Calculated properties

r2SCAN predicts that intermetallic SrTaIr2Al [I-4m2] has an a-axis length of 4.232 angstrom and a length of lattice vector c of 11.24 angstrom.
r2SCAN predicts that Bi incorporated on the Ge sublattice in Ti2PtNiGe2 (titanium platinum nickel germanide) [P-4m2] (1 in 8) has an a-axis length of 4.107 angstrom, a length of lattice vector c of 5.920 angstrom, an average of the 10 shortest interatomic distances from the doping site of 2.843 angstrom and a lattice volume change on a per-atom basis of 2.786 %.
rVV10 predicts that In incorporated on the Sn sublattice in TlSnCl3 (thallium tin chloride) [P-1] (1 in 6) has an a-axis length of 4.221 angstrom, a unit cell dimension b of 8.343 angstrom, a length of lattice vector c of 8.685 angstrom, an average of the 5 shortest interatomic distances from the doping site of 2.748 angstrom and a lattice volume change on a per-atom basis of -0.308 %.
r2SCAN gives Ta incorporated on the Zn sublattice in 2H-ZnSe (6.25% Ta) an a-axis length of 4.028 angstrom, a length of lattice vector c of 6.579 angstrom, an average of the 4 shortest interatomic distances from the doping site of 2.575 angstrom and a lattice volume change on a per-atom basis of 1.254 %.
r2SCAN predicts that HfPdAu2 [Pmmn] has an a-axis length of 4.798 angstrom, a unit cell dimension b of 5.728 angstrom, a length of lattice vector c of 5.016 angstrom, a ρ_calc of 16.35 g/cc, an average nearest-neighbor distance ⟨d_NN⟩ of 2.826 angstrom and a shortest interatomic distance of 2.825 angstrom.
PBEsol predicts that Pd substituting for Cr in Cr [Im-3m] (1 in 32) (remark: doubtful) has an a-axis length of 2.829 angstrom, an average of the 8 shortest interatomic distances from the doping site of 2.539 angstrom and a lattice volume change on a per-atom basis of 1.521 %.
r2SCAN+D3(BJ) gives Sb incorporated on the Te sublattice in Mo3S3Se2Te [P3m1] (1 in 4) an a-axis length of 3.275 angstrom, a length of lattice vector c of 19.13 angstrom, an average of the 3 shortest interatomic distances from the doping site of 2.762 angstrom and a lattice volume change on a per-atom basis of -0.490 %.
HSE06 gives CsLiSnCl6 (cesium lithium tin chloride) [P312] an a-axis length of 6.595 angstrom, a length of lattice vector c of 7.818 angstrom, a ρ_calc of 2.657 g/cc, an average nearest-neighbor distance ⟨d_NN⟩ of 2.580 angstrom and a shortest interatomic distance of 2.447 angstrom.